{"compound": "BaBiBO4", "space_group": "C2/m", "system": "(110) surface, 9.5 Å film", "method": "HSE03", "ionization potential [eV]": 5.9}
{"compound": "silicon disulfide (SiS2)", "space_group": "Pna21, orthorhombic", "system": "(110) surface, film 13.9 angstroms in thickness", "method": "DFT (LDA)", "ionization potential [eV]": 6.4}
{"compound": "Cl2Se2Zr", "space_group": "C2/m, monoclinic", "system": "2D slab, 2L", "method": "TASK", "ionization potential [eV]": 6.1}
{"compound": "KCNS", "space_group": "Pbcm", "system": "(010) surface, 6.6 Å film", "method": "revTPSS", "ionization potential [eV]": 6.2}
{"compound": "Mg2TaN3", "space_group": "C2/m", "system": "(010) surface, 4.6 Å film", "method": "HISS+SOC", "ionization potential [eV]": 5.0}
{"compound": "AlBaHSn", "system": "film, in (11-20) orientation,, about 11 Å thick, orientation given in the ordered crystal's axes, with iodine in place of the outermost hydrogen", "method": "DFT-PBEsol", "ionization potential [eV]": 4.3}
{"compound": "(010)-oriented ordered In0.5Al0.5Se surface", "space_group": "Cc, monoclinic", "system": "film 8.7 angstroms in thickness", "method": "DFT-PBEsol", "ionization potential [eV]": 5.2}
{"compound": "ordered Hf0.25Zr0.75S2", "space_group": "R-3m, rhombohedral", "system": "2D slab, 2L", "method": "TASK", "ionization potential [eV]": 6.9}
{"compound": "(100)-oriented CsHO surface", "space_group": "Pnma, orthorhombic", "system": "film 4.4 angstroms in thickness", "method": "HISS+SOC", "ionization potential [eV]": 5.1}
{"compound": "(100)-oriented CrKLiO4 surface", "space_group": "I-4, tetragonal", "system": "film 11.0 angstroms in thickness", "method": "r2SCAN+rVV10", "ionization potential [eV]": 5.8}
{"compound": "Sb2SeTe2", "system": "sheet", "method": "DFT-HSE06", "ionization potential [eV]": 5.5}
{"compound": "(100)-oriented FrLiPo surface", "space_group": "P4/nmm, tetragonal", "system": "film 12.9 angstroms in thickness", "method": "DFT-HSE06", "ionization potential [eV]": 4.1}
{"compound": "(11-20)-oriented AsK2Pb2Sb surface", "space_group": "P3m1, trigonal", "system": "film 4.4 angstroms in thickness", "method": "DFT-PBEsol", "ionization potential [eV]": 2.6}
{"compound": "(11-20)-oriented Al4As4CdSe surface", "space_group": "R3m, rhombohedral", "system": "film 8.1 angstroms in thickness", "method": "DFT-PBEsol", "ionization potential [eV]": 5.5}
{"compound": "AlSiCN", "space_group": "P3m1", "system": "(11-20) surface, 7.7 Å film", "method": "DFT-PBEsol", "ionization potential [eV]": 5.2}
{"compound": "zinc bromide (ZnBr2)", "space_group": "I-42d, tetragonal", "system": "(110) surface, film 6.1 angstroms in thickness", "method": "DFT-HSE06", "ionization potential [eV]": 8.0}